compound, space group, case, expt., functional, remark, result
Sn2SiGeSe6S2, -, sheet, -, GGA-PBE, -, conduction band minimum below the vacuum level 5.55 eV
face-centered cubic Ru, -, "(111)-oriented surface, t_film = 19.8 Å", -, GGA-PBE, -, surface formation energy 2.32 J/m2
ordered Ga₀.₈Al₀.₂As, Imm2, "neutral V_As (next to 1 Al and 3 Ga), 30-atom cell, μi = μi(pure element)", -, vdW-DF-cx, doubtful: it includes the strain energy of another functional's geometry, defect formation enthalpy ΔHf 3.11 eV
alpha-cristobalite SiO₂, P4₁2₁2, "(001)-oriented surface, t_film = 8.9 Å", "SiO2 (amorphous, fused silica): mean surface energy 0.3 J/m² (approximate, solid-vapour)", LAK, doubtful: it includes the strain energy of another functional's geometry, surface formation energy 2.16 J/m2